Computed values

cyclo[CH2CH2CHCHCH2CHCHCH]* on Rh(211) was studied in rev-vdW-DF2 (remark: this method missed its lab check), where its formation energy referenced to gas-phase CH4 and H2 equals 5.61 eV.
cyclo[CCCHCHCHCH]* on Mo(321) was studied in optB88-vdW//rev-vdW-DF2 (remark: the same calculation in rev-vdW-DF2 missed its lab check), where its formation energy referenced to gas-phase CH4 and H2 equals 4.80 eV.
Within RPBE//rev-vdW-DF2, adsorbed CCCHCHCCC on Ru(0001) (remark: the same calculation in rev-vdW-DF2 missed its lab check) is found to have a formation energy referenced to gas-phase CH4 and H2 of 10.51 eV.
the fluorine-on-oxygen substitutional defect in InGaZnO4 (amorphous, 3 K/ps cooling) (at an O site originally bonded to Ga at 1.84 Å, In at 2.06 Å, In at 2.12 Å, Fermi level at the conduction band minimum, against ½F2 and ½O2) was studied in DD-PBE0 (remark: a learned potential made the glass; not checked against measurements; one site in one model), where its energy required to form the defect in charge state +1 equals -0.19 eV and its energy required to form the defect in charge state -1 equals 0.64 eV.